crystal  symmetry  experiment  functional  remark  magnetization M [μ_B/atom]
Mn<sub>5</sub>CoGa<sub>2</sub>  #38  -  r²SCAN  -  1.48
LaMnO<sub>4</sub>  #141  -  r2SCAN+U  -  0.00
Hf<sub>4</sub>Os<sub>3</sub>Ir  #229  -  GGA-PBE  -  0.00
Li2NiMn3O8  R-3m  LiNi0.5Mn1.5O4 (alloy, spinel): saturation moment per atom 0.469 μB (4.2 K)  r2SCAN+U  -  0.50
Pr2InSb4  P-4m2  -  r2SCAN+rVV10  4f moments left out  0.00
NbFeAs  #189  -  GGA-PBE  -  0.00
Sc<sub>4</sub>B<sub>3</sub>C<sub>4</sub>  #65  -  r²SCAN  -  0.00
MgCdSn  #186  -  r²SCAN  -  0.00
ScCrF5  C2/c  -  r²SCAN  the magnetic order is undecided  0.57
Na<sub>3</sub>RuH<sub>7</sub>  #44  -  r²SCAN  -  0.00
PtIn2Cl6  Fm-3m  -  r2SCAN+rVV10  -  0.00
TlMnO<sub>2</sub>(OH)·H<sub>2</sub>O  #5  -  r2SCAN+U+rVV10  -  0.00
CuIr<sub>3</sub>SiS<sub>7</sub>  #173  -  r²SCAN  -  0.00
ordered Ba<sub>0.25</sub>Sr<sub>0.75</sub>S  #221  -  r2SCANh  -  0.00
TaNF  #129  -  r²SCAN  -  0.00
LiLuPtIn  F-43m  -  r²SCAN  -  0.00
MgCN2  I-42d  -  r²SCAN  -  0.00
LiCrV<sub>6</sub>O<sub>8</sub>  #12  -  r2SCAN+U  -  0.00
Li7Bi2S3Br7  P3m1  -  r2SCAN+D4  -  0.00
NaFeCuAs<sub>2</sub>  #119  -  r²SCAN  -  0.00
LiAuF<sub>4</sub>  #124  -  r²SCAN  -  0.00
NdSmO<sub>3</sub>  #8  -  r²SCAN  4f moments left out  0.00
MgReH8  Cm  -  r²SCAN  -  0.00
CsTaCl<sub>6</sub>  #148  -  r2SCAN+rVV10  -  0.00
WNi<sub>2</sub>Ir  #59  -  r²SCAN  -  0.00
antiperovskite Sr<sub>3</sub>SbN  #221  -  HSE  -  0.00
LiBe<sub>2</sub>AlF<sub>8</sub>  #12  -  r²SCAN  -  0.00
Sc<sub>2</sub>RuGe<sub>2</sub>  #12  -  r²SCAN  -  0.00
Co<sub>3</sub>TeSe<sub>2</sub>  #59  -  r²SCAN  -  0.00
Ba<sub>2</sub>Gd<sub>2</sub>Sn<sub>3</sub>Te<sub>8</sub>  #3  -  r2SCAN+rVV10  -  0.00
LuPt<sub>2</sub>Ga  #63  -  r²SCAN  -  0.00
KInS<sub>2</sub>  #166  -  r²SCAN  -  0.00